| crystal | theory | remark | harmonic specific heat at 500 K [kJ/(kg K)] | harmonic specific heat at 600 K [kJ/(kg K)] |
|---|---|---|---|---|
| amorphous Si7Ge5Te61Se27 | r²SCAN+rVV10 | a learned potential made the glass | 0.234 | 0.235 |
| melt-quenched amorphous Si₀.₅₇Ba₀.₃₃Al₀.₁O₁.₂₆N₀.₂₄ | r²SCAN+rVV10 | a learned potential made the glass | 0.592 | 0.622 |